Calculated properties

hexagonal 2H-WS2 (P63/mmc) with S sites 1.56% occupied by P (5.7×10²⁰ dopants/cm³) (layered bulk crystal, periodic neutral dopants, pristine r2SCAN+rVV10 cell, no SOC) was studied in HSE06 on r²SCAN+rVV10 geometries (remark: not checked against measurements), where its band velocity relative to the undoped band's (corrected for the array's band folding, at the Fermi surface) equals 0.98, its spectral weight kept by the unfolded band (at the Fermi surface) equals 80 %, its share of the band on P (at the Fermi surface) equals 5.4 % and its share of the band on the replaced atom before doping (at the Fermi surface) equals 0.5 %.
Within PBEsol on HSE06 geometries, the Sb(Si)-C(i) associate in Si (charge +2, spin 1/2, about Cs symmetry, nucleus: Si with 4 Si at 2.29 to 2.36 Å, 3.39 Å from the atom with the most spin, mean of 2 alike) (remark: another electronic state than HSE06's) is found to have a net spin on the atom (in its Voronoi cell) of 0.011 electrons.
Within r²SCAN+rVV10, an unsupported ultrathin film of alpha-phase Al2O3 (corundum, R-3c) consisting of 6 cation layers parallel to (11-20) (indexed with a = 4.8 Å, b = 4.8 Å, c = 13.0 Å, clean slab biaxially strained by -2%) (remark: not checked against measurements; the k-mesh can miss a band edge) is found to have an ionisation energy (mean of both faces) of 7.04 eV, an electron affinity (mean of both faces) of 2.83 eV and a computed band gap (counting any surface states) of 4.21 eV.
the protonolysis reaction MoCl4(g) + HI(g) → MoCl3I(g) + HCl(g) was studied in transition-state theory with Eckart tunneling on PW6B95-D3(BJ)//ωB97X-D3(BJ) (remark: the same calculation in ωB97M-V missed its lab check on rates), where its log10 of the rate constant in cm³ molecule⁻¹ s⁻¹ (100 °C, high-pressure limit) equals -20.6, its log10 of the rate constant in cm³ molecule⁻¹ s⁻¹ (200 °C, high-pressure limit) equals -18.8, its log10 of the rate constant in cm³ molecule⁻¹ s⁻¹ (300 °C, high-pressure limit) equals -17.7 and its log10 of the rate constant in cm³ molecule⁻¹ s⁻¹ (400 °C, high-pressure limit) equals -16.9.